First-principles data

Within PET-OMAD-S (machine-learned potential), SnInZn2Pd4 (P4/mmm) is found to have a lowest q = 0 optical phonon frequency ν_opt (minus sign if imaginary) of 55.47 1/cm.
Within PET-OMAD-S (machine-learned potential), BaCaCuAg (Amm2) is found to have a lowest q = 0 optical phonon frequency ν_opt (minus sign if imaginary) of 78.47 1/cm.
Within HSE06, Ba4SiGeO8 (Pmn21) (pressure: 8 GPa) is found to have a lowest q = 0 optical phonon frequency ν_opt (minus sign if imaginary) of 54.79 1/cm.
Sn3N4 (Pnma) (cell parameters taken from Zr3N4) was studied in PET-MAD-S 1.6+D3(BJ) (machine-learned potential), where its lowest q = 0 optical phonon frequency ν_opt (minus sign if imaginary) equals -74.79 1/cm.
Within r2SCAN, AlGa2Tl2N5 (R3m) is found to have a lowest q = 0 optical phonon frequency ν_opt (minus sign if imaginary) of 38.70 1/cm.
Within r2SCAN, AlCuYCa (F-43m) is found to have a lowest q = 0 optical phonon frequency ν_opt (minus sign if imaginary) of 68.40 1/cm.
hexagonal SnFe3 (-2.4% equibiaxial strain in (0001)) was studied in r2SCAN, where its lowest q = 0 optical phonon frequency ν_opt (minus sign if imaginary) equals 102.1 1/cm.
GaInSSe (P63mc) was studied in rVV10, where its lowest q = 0 optical phonon frequency ν_opt (minus sign if imaginary) equals 17.54 1/cm.
Within HSE06, Zn2AgAu2Ca (P-3m1) (under biaxial strain of -3% in the (0001) plane, other dimensions fixed) is found to have a lowest q = 0 optical phonon frequency ν_opt (minus sign if imaginary) of 65.51 1/cm.
In4NAs3 (Amm2) (-2.25% equibiaxial strain in (001)) was studied in HSEsol, where its lowest q = 0 optical phonon frequency ν_opt (minus sign if imaginary) equals 34.89 1/cm.
LiCsTe (Pnma) was studied in PET-OMat-S (machine-learned potential), where its lowest q = 0 optical phonon frequency ν_opt (minus sign if imaginary) equals 27.80 1/cm.
Within rVV10, Sn3O4 (P21/c) (under biaxial strain of +3.6% in the (100) plane, other dimensions fixed) is found to have a lowest q = 0 optical phonon frequency ν_opt (minus sign if imaginary) of 67.06 1/cm.
Within MACE-MPA-0 (machine-learned potential), TiSnSiGeO7 (P1) (cell parameters taken from SnHfSiGeO7) is found to have a lowest q = 0 optical phonon frequency ν_opt (minus sign if imaginary) of 69.10 1/cm.
Within PET-OMat-S (machine-learned potential), BaCaO2 (P4/mmm) is found to have a lowest q = 0 optical phonon frequency ν_opt (minus sign if imaginary) of -205.7 1/cm.
Ba2LuPO6 (Fm-3m) was studied in MACE-MPA-0+D3(BJ) (machine-learned potential), where its lowest q = 0 optical phonon frequency ν_opt (minus sign if imaginary) equals 134.8 1/cm.
Within GFN1-xTB (tight binding), Al3PAs2 (P63mc) is found to have a lowest q = 0 optical phonon frequency ν_opt (minus sign if imaginary) of 37.29 1/cm.
KCO3 (R-3c) was studied in HISS, where its lowest q = 0 optical phonon frequency ν_opt (minus sign if imaginary) equals 65.05 1/cm.
Y4Se3SCl4 (Fmm2) (+1.5% shear, axes [100] and [001]) was studied in rVV10, where its lowest q = 0 optical phonon frequency ν_opt (minus sign if imaginary) equals 58.78 1/cm.
Within PET-MAD-S 1.6 (machine-learned potential), GaZnAu2Pb (P3m1) (remark: doubtful: it relaxed to a cell whose proportions differ from the given one's by over 8%) is found to have a lowest q = 0 optical phonon frequency ν_opt (minus sign if imaginary) of 26.58 1/cm.
Within PET-OMat-S (machine-learned potential), MnP-type PtGe (-1.5% equibiaxial strain in (001)) is found to have a lowest q = 0 optical phonon frequency ν_opt (minus sign if imaginary) of 38.34 1/cm.
GaRbGeBr6 (P312) was studied in PET-OMat-S (machine-learned potential), where its lowest q = 0 optical phonon frequency ν_opt (minus sign if imaginary) equals 10.44 1/cm.
Within PBEsol, Al4TiAg3 (P4/mmm) (cell parameters taken from Ag3CoAl4) is found to have a lowest q = 0 optical phonon frequency ν_opt (minus sign if imaginary) of 66.36 1/cm.
Ga2IrSc (Cmcm) (pressure: 6 GPa) was studied in r2SCAN, where its lowest q = 0 optical phonon frequency ν_opt (minus sign if imaginary) equals 62.88 1/cm.
HfPbSi2O8 (I-4m2) was studied in PET-OMat-S (machine-learned potential), where its lowest q = 0 optical phonon frequency ν_opt (minus sign if imaginary) equals 125.5 1/cm, its average lattice thermal conductivity at room temperature equals 9.224 W/(m·K), its basal-plane (⊥ c) lattice thermal conductivity at room temperature equals 8.424 W/(m·K), its phonon thermal conductivity along the c-axis at room temperature equals 10.82 W/(m·K) and its orientation-averaged phonon thermal conductivity at room temperature for isotopically pure material equals 9.257 W/(m·K).